Computed values

Crystal & Space group & Theory & Calculated least direct gap [eV] & Calculated band gap with spin-orbit coupling [eV] & Calculated least direct gap with spin-orbit coupling [eV] \\
\hline
NaLi6BiO6 & R-3m & HSE06 & 3.20 & 3.06 & 3.23 \\